gaseous SeH(hmds), name: (bis(trimethylsilyl)amido)hydridoselenium by ωB97M-V//ωB97X-D3(BJ) -> Se 4p character of the vertically ionized orbital 88 %, N 2p character of the vertically ionized orbital 5 %, root-mean-square radius of the orbital emptied on vertical ionisation 1.6 Å